r²SCAN predicts that Cr3Pd (Pm-3n) has a volumetric mass density of 8.886 g/cm3, a mean nearest-neighbour distance of 2.374 Å, a unit-cell edge length a of 4.612 Å and an average Cr-site bond length (14 nearest neighbors) of 2.680 Å.
r²SCAN predicts that Ni2SrO3 (Cmmm, no. 65) has a volumetric mass density of 5.463 g/cm3, a mean nearest-neighbour distance of 1.981 Å, a unit-cell edge length a of 3.739 Å, a unit-cell parameter b of 11.46 Å, a length of lattice vector c of 3.590 Å and an average Ni-site bond length (4 nearest neighbors) of 1.868 Å.
r²SCAN predicts that Nb2VSi2C5 (P3m1, no. 156) has a volumetric mass density of 4.850 g/cm3, a mean nearest-neighbour distance of 1.955 Å, a unit-cell edge length a of 3.211 Å, a length of lattice vector c of 13.53 Å and an average V-site bond length (4 nearest neighbors) of 1.949 Å.
r²SCAN gives Nb2Co4Al3 (P-3m1) a volumetric mass density of 6.904 g/cm3, a mean nearest-neighbour distance of 2.511 Å, a unit-cell edge length a of 4.221 Å, a length of lattice vector c of 7.831 Å and an average Nb-site bond length (14 nearest neighbors) of 2.764 Å.
r²SCAN gives Cd2LaAuTe4 (P2/m) a volumetric mass density of 7.431 g/cm3, a mean nearest-neighbour distance of 2.956 Å, a unit-cell edge length a of 7.531 Å, a unit-cell parameter b of 4.429 Å, a length of lattice vector c of 7.574 Å and a cell angle beta (conventional cell) of 108.7 °.
r²SCAN predicts that Sb2S2Te (I4/mmm) has a volumetric mass density of 5.630 g/cm3, a mean nearest-neighbour distance of 2.856 Å, a unit-cell edge length a of 4.504 Å, a length of lattice vector c of 12.66 Å and an average Sb-site bond length (4 nearest neighbors) of 2.662 Å.
Experiment gives TiTe2 (hexagonal, P-3m1) a density of 6.34 g/cm³. r2SCAN+D3(BJ) predicts that TiTe2 (P6_3mc, no. 186) has a volumetric mass density of 6.102 g/cm3, a mean nearest-neighbour distance of 2.762 Å, a unit-cell edge length a of 3.765 Å, a length of lattice vector c of 13.43 Å and an average Ti-site bond length (6 nearest neighbors) of 2.764 Å.
HSE gives BaAg2SiS3Se (Cmc21) a volumetric mass density of 4.800 g/cm3, a mean nearest-neighbour distance of 2.404 Å, a unit-cell edge length a of 9.626 Å, a unit-cell parameter b of 9.748 Å and a length of lattice vector c of 8.204 Å.